Calculated properties

| formula | space group | functional | result |
|---|---|---|---|
| CsF<sub>3</sub>H<sub>2</sub> | C2, No. 5 | DFT-r2SCAN | volume 16.8 Å³ per atom |
| F<sub>6</sub>InRb<sub>2</sub>Tl | I4/m, No. 87 | DFT-HSE06 | calculated band gap 5.34 eV |
| OY | Fm-3m, No. 225 | anisotropic Eliashberg theory in PBEsol | superconducting temperature by anisotropic Eliashberg theory 14.2 K |
| BeBrI | Pmm2, No. 25 | DFT-HSE06 | calculated band gap 3.50 eV |